## Ga2NiRhLa (P4/nmm), (100) face, 4.3 Å slab
HSE06 results
work function: 2.61 eV

## Au2Zr, thin (110)-oriented layer, approximately 10 Å thick
WC results
density of states within about 0.2 eV of the Fermi level: 0.501 states/eV per atom

## In5ZnTe8 (C2), neutral zinc self-interstitial, 28-atom host supercell
r2SCAN results
largest shift of a host atom: 1.659 Å

## AlInYN3 (P21), neutral aluminum on the yttrium site, vs. pure elements, 36 atoms/cell
r2SCAN+D3(BJ) results
formation energy: 1.42 eV

## AlCuCa, thin (100)-oriented layer, ~14 Å thick, indexed on the ordered crystal's axes, outermost Cu replaced by Pt
r2SCAN results
remark: doubtful
density of states within about 0.2 eV of the Fermi level: 0.513 states/eV per atom

## Tl2YNaCl6 (R-3), neutral vacancy on the yttrium sublattice, vs. pure elements, 40 atoms/cell
r2SCAN results
formation energy: 10.86 eV

## CuFe3Sc2 (P63/mmc)
HSE06 results
calculated band gap: 0.00 eV

## CaSrSi (F-43m), (110) face, 10.4 Å slab
evGW0@r2SCAN results
calculated smallest direct gap: 1.481 eV

## AlRhIrMg (F-43m), (110) face, 4.3 Å slab
r2SCAN+SOC results
remark: doubtful: it includes the strain energy of another functional's geometry
surface energy: 2.07 J/m²

## Y7Pd2S2, (010) film, about 15 Å thick (on the ordered crystal's own axes), with La for the outermost Y
HSE06 results
density of states within about 0.2 eV of the Fermi level: 0.788 states/eV per atom

## Zn7MgO8 (Cm)
HSE06 results
calculated widest gap near the Fermi level: 2.780 eV
calculated gap between filled and empty levels: 2.780 eV

## Ag3Na2KP2 (R-3m), substitutional nickel on the silver site, substitution level 1/12
r2SCAN results
net spin moment of the cell: 1 μB
largest spin moment on one atom: 0.758 μB

## Y2Pt2Pd4B (I4/mmm), Ti substituting for Y, 25% Ti
r2SCAN+SOC results
density of states within about 0.4 eV of the Fermi level: 0.427 states/eV per atom
net spin moment of the cell: 1.532 μB
largest spin moment on one atom: 1.021 μB
largest orbital moment on one atom, in size: 0.014 μB

## Sn4Al4Au8Sr3Ba (I4mm)
SOGGA11 results
formation energy: -0.69 eV per atom

## ZnMgO2 (Pmma), (100) face, 10.6 Å slab
LDA results
remark: doubtful: it includes the strain energy of another functional's geometry
surface energy: 1.08 J/m²

## Ag2Au (Immm)
PBEsol results
formation energy: -0.05 eV per atom